Computed values

Within r2SCAN, a Ga atom (bonded to 5 O; 2.37 Å from the defect) at interstitial H (charge -1; as a hydroxyl; nearest metals Ga at 2.4 Å, Ga at 2.5 Å, Ga at 2.7 Å, Ga at 3.3 Å and Ga at 3.3 Å) in amorphous Ga2O3 (remark: not checked against measurements; a learned potential made the glass; metals trap two of the electrons; includes a lasting rearrangement of the glass; without the cell's charged background, about 0.2 eV higher per unit of positive charge; with the core hole its sign may differ) is found to have an initial-state ΔBE(Ga 1s) vs. the Ga mean in the defect-free film of -0.15 eV and a change in the atom's initial-state Ga 1s binding energy on introducing the defect of -0.44 eV.
Within r2SCAN, a Ga atom (neighbours O at 1.80, 1.92 and 1.92 Å; H at 1.55 Å; nearest metal Ga at 2.85 Å; 1.55 Å from the defect) at an O vacancy holding one H (charge -1; as H on metal; the missing O was bonded to 2 In and 1 Ga; nearest metals In at 1.9 Å, In at 1.9 Å, Ga at 1.9 Å, In at 3.3 Å and Ga at 3.5 Å) in amorphous indium gallium oxide with an atomic In:Ga ratio of 1:2 (remark: not checked against measurements; a learned potential made the glass; metals trap two of the electrons, and in HSE06 such forms are almost never as stable as charge +1; without the cell's charged background, about 0.2 eV higher per unit of positive charge; with the core hole its sign may differ) is found to have an initial-state ΔBE(Ga 1s) vs. the Ga mean in the defect-free film of 0.23 eV and a change in the atom's initial-state Ga 1s binding energy on introducing the defect of 0.04 eV.
Within r2SCAN, a Ga atom (bonded to 4 O; 3.20 Å from the defect) at an O vacancy (charge +2; the missing O was bonded to 2 Ga and 1 Zn; nearest metals Zn at 2.6 Å, Zn at 3.0 Å, Ga at 3.1 Å, Ga at 3.2 Å and Ga at 3.6 Å) in amorphous gallium zinc oxide with an atomic Ga:Zn ratio of 2:1 (remark: not checked against measurements; a learned potential made the glass; without the cell's charged background, about 0.2 eV higher per unit of positive charge; with the core hole its sign may differ) is found to have an initial-state ΔBE(Ga 1s) vs. the Ga mean in the defect-free film of 0.38 eV and a change in the atom's initial-state Ga 1s binding energy on introducing the defect of 0.04 eV.